Simulation summary

cubic TiVF6 (Fm-3m)
functional: r2SCAN+U
electron DOS mass m_de: 7.5 m_0
N_C (300 K): 5.1e+20 cm^-3
splitting between the lowest CB and the next like-spin CB: 0.02 eV
E_CBM(opposite spin) − E_CBM: 0.45 eV
hole effective mass m_h*: 6.8 m_0
density of states effective mass of holes: 21 m_0

CaRuGe (P4/nmm)
functional: r²SCAN
R at λ = 450 nm: 38 %
R at λ = 550 nm: 45 %
R at λ = 633 nm: 45 %
R at λ = 650 nm: 46 %

tetragonal WMoRh (I4mm)
functional: r²SCAN
NN Mo–Mo separation: 2.71 Å
NN Rh–Rh separation: 2.71 Å
NN W–W separation: 2.71 Å

tetragonal Sc2CuAg (P4/mmm)
functional: r²SCAN
magnitude of C_Q(Cu): 1.53 MHz
highest Cu NQR frequency: 0.765 MHz
EFG V_zz (Ag): 0.64 ×10²¹ V/m²
Ag quadrupolar asymmetry parameter η_Q: 0.00